DFT results

crystal & symmetry & functional & remark & result \\
\hline
Ta2WNbC2 & Pm, no. 6 & GGA-PBEsol & without LO-TO splitting & top optical phonon 696 cm-1 \\
BaCu2In & Pmma & HSE12s & - & computed band gap 0.0 eV \\